At the r2SCAN+rVV10 level, an O dopant on a S site in 1T-NbS2 in P-3m1, No. 164 (1 of 18 replaced) (remark: doubtful: it includes the strain energy of another functional's geometry) shows a substitution energy of -1.9 eV.
At the HSE06 level, a Ta dopant on a vanadium site in alpha-Cu3V2O8 in P-1, No. 2 (1 of 4 replaced) (remark: doubtful: it includes the strain energy of another functional's geometry) shows a substitution energy of -1.0 eV.
According to r2SCAN+rVV10, a Sb dopant on a Cr site in tetragonal CrN in I4/mmm, No. 139 (1 of 16 replaced) (remark: doubtful: it includes the strain energy of another functional's geometry) has a substitution energy of 4.9 eV.
At the r²SCAN level, a N dopant on a P site (site 1 of 5) in trigonal Ga5AlP5As in P3m1, No. 156 (1 of 15 replaced) shows a substitution energy of 1.1 eV.
At the vdW-DF-cx level, Sb substituting for Zn in ZnCdTe2 in R3m (1 in 7) (remark: doubtful: it includes the strain energy of another functional's geometry) shows a substitution energy of 1.9 eV.
According to HSE06, a Cd dopant on a Sn site in columbite-type SnO2 (1 of 8 replaced) has a substitution energy of 6.6 eV.
According to HSE06, a Co dopant on a Ni site in hexagonal Ni3ZnSi2 in P6/mmm, No. 191 (1 of 18 replaced) (remark: doubtful: it includes the strain energy of another functional's geometry) has a substitution energy of 0.7 eV.
According to PBEsol+D3(BJ), Si substituting for N in Ga4NP2As in Cm (1 in 4) (remark: doubtful: it includes the strain energy of another functional's geometry) has a substitution energy of 1.3 eV.
At the PET-OMat-S (machine-learned potential) level, a Pd dopant on an In site (6-fold site) in trigonal Pt2In3 in P-3m1, No. 164 (1 of 18 replaced) shows a substitution energy of 0.1 eV.
At the r²SCAN level, In substituting for Sn in AgCu4Sn in F-43m (1 in 4) shows a substitution energy of -0.2 eV.
According to r²SCAN, a Cr dopant on a W site in cubic WZn6 in Fm-3m, No. 225 (1 of 4 replaced) (remark: doubtful) has a substitution energy of -0.1 eV.
At the SevenNet-l3i5 (machine-learned potential) level, a Ge dopant on an Al site in C15 ScAl2 in Fd-3m, No. 227 (1 of 16 replaced) shows a substitution energy of -0.2 eV.
At the HSE06 level, Na substituting for Nb in beta-Nb2C in P-31m (1 in 18) (remark: doubtful: it includes the strain energy of another functional's geometry) shows a substitution energy of 4.6 eV.
At the r²SCAN level, Se substituting for Cl in Na3InCl6 in R-3 (1 in 18) shows a substitution energy of 2.8 eV.
At the r²SCAN level, a N dopant on an O site (4-fold site) in pyrochlore Mn2Sb2O7 (1 of 28 replaced) (remark: not the ground state) shows a substitution energy of 4.4 eV.
At the r2SCAN+rVV10 level, a Ge dopant on a Bi site in monoclinic YBiO3 in C2/c, No. 15 (1 of 8 replaced) (remark: doubtful: it includes the strain energy of another functional's geometry) shows a substitution energy of 0.5 eV.